DFT results

DFT (LDA) gives Mo2S2SeTe [P3m1] ((0001) biaxial strain, ε = -2%) a mean electron mass of 0.52 electron masses.
rVV10 gives C18H12N2S2 [P-1] a mean electron mass of 2.94 electron masses.
DFT-PBEsol gives ScAl3N4 [R3m] ((11-20) biaxial strain, ε = -1.5%) a mean electron mass of 0.92 electron masses.
r2SCAN+D3(BJ) gives C18H8B2N4O4 [P-1] (at a pressure of 3 GPa) (remark: doubtful: two programs disagree under rVV10) a mean electron mass of 2.06 electron masses.
TASK predicts that hawleyite (CdS) ([110], [001] shear strain component = +0.75%) has a mean electron mass of 0.21 electron masses. Experiment gives unstrained CdS (P63mc) an electron mass of 0.2 m_e (0 K).
WC gives Ca3HfSnO7 [I4mm] a mean electron mass of 0.43 electron masses.
DFT-PBEsol predicts that RbCl2 [I4/mmm] has a mean electron mass of 1.23 electron masses.
HSEsol predicts that BiTlF6 [R-3] has a mean electron mass of 0.65 electron masses.
r2SCAN+D3(BJ) predicts that C16H8F2N2S2 [P21/c] has a mean electron mass of 2.36 electron masses.
r2SCAN+SOC gives InAl2As2Sb [Cm] (on the lattice of InAl2P2Sb) (remark: doubtful) a mean electron mass of 0.33 electron masses.
rMS-RPBEl predicts that Sr2TeSe2 [I4/mmm] (at 2 GPa) has a mean electron mass of 0.32 electron masses.
TASK gives YVSe4 [I41/a] a mean electron mass of 1.51 electron masses.
DFT-r2SCAN predicts that Bi2WO6 [C2/m] (-3% biaxial strain in the (100) plane) has a mean electron mass of 1.72 electron masses.
DFT-r2SCAN gives CaIn2SiO6 [Cc] (at a pressure of 2 GPa) a mean electron mass of 0.37 electron masses.
DFT-r2SCAN gives KRbCd2Ir2Cl12 [C2] (remark: doubtful) a mean electron mass of 4.28 electron masses.
GAM gives HfPtS4 [C2/m] a mean electron mass of 0.42 electron masses.